diamond cubic Si (Fd-3m), interstitial Tc, charge 0, spin 1/2, about D2d symmetry, nucleus: Tc with 10 Si at 2.43 to 2.74 Å, part of the defect and with the most spin by PBEsol on HSE06 geometries (remark: not a gapped ground state in this method; sensitive to the k-mesh) → net spin on the atom (in its Voronoi cell) 0.265 electrons